First-principles data

| Crystal | System | Method | Remark | Result |
|---|---|---|---|---|
| bare W(110) | reaction Ta(NMe2)5 → Ta(NMe2)4* + NMe2* (Ta(NMe2)5 = pentakis(dimethylamido)tantalum) at a full inhibitor layer of aniline (bound by aniline → C6H6N* + ½ H2; 2.7 per nm²), 1.48 nm² cell | optB88-vdW//r2SCAN+rVV10 | not checked against measurements; a product has no bond to the surface, and might desorb | energy change of reaction from isolated reactants to adsorbed products 0.22 eV |
| Si(100)-(2×1), with one NH2 and one H on each dimer, and every NH2 on the same side of the row | reaction Mo(CO)6 → MoC6O6(NH2)* (in which the surface's Si-N bond parts, with what it took from the surface in brackets), 1.18 nm² cell | r2SCAN+rVV10 | not checked against measurements | energy change from isolated reactants to adsorbed products, surface annealed -0.22 eV |
| Ge(100)-(2×1), with one H on each dimer atom | reaction Ge-H* + AsH3 → Ge-AsH2* + H2, 1.28 nm² cell | optB88-vdW//r2SCAN+rVV10 | not checked against measurements | energy change of reaction from isolated reactants to adsorbed products -0.67 eV; reaction energy to the fully separated products, referenced to the separated reactants -0.62 eV; desorption energy of the gaseous by-product 0.05 eV |
| clean Co(0001) surface | reaction MoCl5 → MoCl4* + Cl* at a full inhibitor layer of butanal (bound by butanal → C4H7O* + ½ H2; 6.1 per nm²), cell footprint 1.47 nm² | optB88-vdW//r2SCAN+rVV10 | not checked against measurements; a product has no bond to the surface, and might desorb; the inhibitors move aside, over an unknown barrier | energy change of reaction from isolated reactants to adsorbed products -0.93 eV |
| amorphous Si3N4 with 4.3 NH2 and 4.3 NH per nm² | reaction C4H7O2* + H2O → nPrCOOH + OH* at a full inhibitor layer of butanoic acid (bound by nPrCOOH + NH2* → C4H7O2* + NH3; 4.3 per nm²), 1.16 nm² cell | r2SCAN+rVV10 | this method missed its lab check on layers' densities and losses; its edge-sharing tetrahedra may be unusually reactive; one patch of a glass that a learned potential made; the slab has a lower form | energy change of reaction from isolated reactants to adsorbed products -0.47 eV; reaction energy to the fully separated products, referenced to the separated reactants 0.15 eV; desorption energy of the gaseous by-product 0.61 eV |
| amorphous Al2O3 surface with 7.2 OH per nm², after dissociative adsorption Ru(chd)(CO)3 → Ru(chd)(CO)2* + CO | reaction Ru(chd)(CO)2* + H2 → Ru(chd)(CO)(H2)* + CO, cell footprint 1.11 nm² | optB88-vdW//r2SCAN+rVV10 | not checked against measurements; one patch of a glass that a learned potential made; the slab has a lower form | energy change of reaction from isolated reactants to adsorbed products 1.17 eV; reaction energy to the fully separated products, referenced to the separated reactants 1.45 eV; desorption energy of the gaseous by-product 0.27 eV |
| α-cristobalite SiO2(101) with 4.9 OCH3 per nm² | reaction OMe* + MoCl5 → Cl* + MoCl4(OMe), 1.63 nm² cell | HSE06-D3(BJ)//r2SCAN+rVV10 | not checked against measurements | energy change of reaction from isolated reactants to adsorbed products -0.77 eV; reaction energy to the fully separated products, referenced to the separated reactants -0.05 eV; desorption energy of the gaseous by-product 0.72 eV |
| amorphous HfO2 with 6.7×10¹⁴ OH/cm² | reaction Ge2H6 → GeH2(GeH3)* + H*, cell footprint 1.19 nm² | rev-vdW-DF2//r2SCAN+rVV10 | not checked against measurements; one patch of a glass that a learned potential made; other bonds change too; the product is barely a minimum | energy change of reaction from isolated reactants to adsorbed products 0.94 eV |
| clean TiN(100) surface | reaction RuCpEt(CO)2 → Ru(C5H5)(CO)2* + Et* (RuCpEt(CO)2 = dicarbonyl(cyclopentadienyl)(ethyl)ruthenium), cell footprint 1.16 nm² | optB88-vdW//r2SCAN+rVV10 | not checked against measurements | energy change from isolated reactants to adsorbed products, surface annealed -2.15 eV |
| clean RuO2(110) surface | reaction Hf(NMe2)4 → Hf(NMe2)3* + NMe2* (Hf(NMe2)4 = tetrakis(dimethylamido)hafnium), cell footprint 1.18 nm² | r2SCAN+rVV10 | not checked against measurements; r2SCAN+rVV10's magnetism here may be an artefact | energy change from isolated reactants to adsorbed products, surface annealed -6.48 eV |
| amorphous TiO2 with 4.1×10¹⁴ OH/cm² | reaction O-H* + Ru(EtCp)(dmpd) → O-Ru(EtCp)* + Hdmpd (Ru(EtCp)(dmpd) = (2,4-dimethylpentadienyl)(ethylcyclopentadienyl)ruthenium), cell footprint 1.46 nm² | HSE06-D3(BJ)//r2SCAN+rVV10 | not checked against measurements; one patch of a glass that a learned potential made | E(separated products) − E(separated reactants), with the surface annealed 0.22 eV |
| amorphous WO3 with 4.1 OH/nm² (model of the native oxide on W) | reaction C2H3O2* + H2 → AcOH + H* at a full inhibitor layer of acetic acid (bound by AcOH + OH* → C2H3O2* + H2O; 3.4 per nm²), cell footprint 1.46 nm² | rev-vdW-DF2//r2SCAN+rVV10 | r2SCAN+rVV10 missed its lab check on layers' densities and losses; one patch of a glass that a learned potential made; other bonds change too; the reference surface relaxed to a lower form | reaction energy to the fully separated products, referenced to the separated reactants 0.79 eV |
| wurtzite CoO(0001) with 5.7 bridging OH per nm² (a model of cobalt's native oxide) | reaction MoO2Cl2 → MoO2Cl* + Cl* at a full inhibitor layer of acetylacetone (enol) (bound by Hacac + OH* → C5H7O2* + H2O; 2.8 per nm²), less one molecule per cell,, 1.40 nm² cell | rev-vdW-DF2//r2SCAN+rVV10 | not checked against measurements; this method nearly closes the oxide's gap | energy change of reaction from isolated reactants to adsorbed products -2.51 eV |
| bare CoSi2(111) slab with a Si-Co-Si top trilayer | reaction MoO2Cl2 → MoO2Cl* + Cl* at a full inhibitor layer of aniline (bound by aniline → C6H6N* + H*; 3.6 per nm²), less one molecule per cell,, cell footprint 1.10 nm² | rev-vdW-DF2//r2SCAN+rVV10 | not checked against measurements | energy change of reaction from isolated reactants to adsorbed products -2.83 eV |
| bare Cu(100) | reaction HfCp(NMe2)3 → Hf(NMe2)3* + C5H5* (HfCp(NMe2)3 = (cyclopentadienyl)tris(dimethylamido)hafnium), 1.01 nm² cell | RPBE//r2SCAN+rVV10 | not checked against measurements | energy change of reaction from isolated reactants to adsorbed products 1.22 eV |
| hydroxylated (0001) surface of wurtzite ZnO with 5.6 bridging OH groups per nm² | reaction O-H* + Hf(NEtMe)4 → O-Hf(NEtMe)3* + HNEtMe (Hf(NEtMe)4 = tetrakis(ethylmethylamido)hafnium), cell footprint 1.08 nm² | HSE06-D3(BJ)//r2SCAN+rVV10 | not checked against measurements; other bonds change too; the polar slab has an unscreened field | energy change of reaction from isolated reactants to adsorbed products -3.50 eV; reaction energy to the fully separated products, referenced to the separated reactants -2.99 eV; desorption energy of the gaseous by-product 0.51 eV |